Calculated properties

| Compound | Space group | Case | Method | Remark | Result |
|---|---|---|---|---|---|
| beta-Si₃N₄ | P6₃/m, hexagonal | O-O pair (Oᵢ–Oᵢ), lowest formation energy configuration for each q | HSE06 hybrid DFT | the supercell may bias an open shell's anisotropy; not checked against measurements | dE_f/dε_∥ ((001) biaxial strain, tension positive, charge state -1, E_F = E_VBM) -313 meV/%; rate of change of the formation energy with uniaxial-stress tensile strain along [100], q = -1, Fermi energy at the valence band edge, lowest value over orientations -150 meV/%; upper limit over orientations of the formation energy vs. tensile strain slope, uniaxial stress along [100], charge -1, Fermi energy at the valence band edge -41 meV/% |
| α-Al2O3 | R-3c | Cr on Al's site, in its lowest form at each charge | r2SCAN meta-GGA | the supercell may bias an open shell's anisotropy; not checked against measurements | strain derivative of the formation energy in charge state 0 under tensile biaxial strain in the (001) plane -83 meV/%; strain derivative of the defect formation energy under uniaxial tension along [100], charge state 0 -29 meV/% |
| m-HfO₂ | - | Zr substitutional on Hf (Zr_Hf), lowest formation energy configuration for each q | HSE06 hybrid DFT | the supercell may bias an open shell's anisotropy; not checked against measurements | dE_f/dε_∥ ((001) biaxial strain, tension positive, charge state -1, E_F = E_VBM) -74 meV/%; dE_f/dε (uniaxial stress ∥ [100], tensile ε > 0, q = -1, E_F = E_VBM) -68 meV/% |
| indium gallium zinc oxide InGaZnO₄ | P2/m, monoclinic | Co substitutional on Ga (Co_Ga), cation-ordered cell, minimum-energy defect configuration for every charge state | HSE06 hybrid DFT | the supercell may bias an open shell's anisotropy; not checked against measurements | strain derivative of the formation energy in charge state 0 under tensile biaxial strain in the (001) plane -2 meV/%; strain derivative of the defect formation energy under uniaxial tension along [100], charge state 0 9 meV/% |